Computed values

GaAlAsSb (P3m1), (11-20) surface, 6.3 Å film
functional: HSE06
ionisation energy: 5.46 eV

BN (P-6m2), sheet, 5 layers
functional: r²SCAN+rVV10
ionisation energy: 6.02 eV

Cs2SnCl6 (Fm-3m), (111) surface, 17.3 Å film
functional: PBEsol
ionisation energy: 6.80 eV

cubic C (carbon) (Fd-3m), (110) slab, hydrogen-terminated film, 18.9 Å thick
functional: LDA
ionisation energy: 3.15 eV

rhombohedral GaAlPSb(11-20) surface (R3m), film thickness 6.2 Å
functional: HSE06@PBE
ionisation energy: 5.35 eV

K4OI2 (I4/mmm), (100) surface, 10.7 Å film
functional: PBE
ionisation energy: 3.08 eV

trigonal ZnSnAs2 (zinc tin arsenide) (P3m1), (11-20) slab, film thickness 8.4 Å
functional: LDA
ionisation energy: 5.02 eV

HfSSe (P3m1), sheet, 1 layer
functional: HSE06@PBE
ionisation energy: 6.15 eV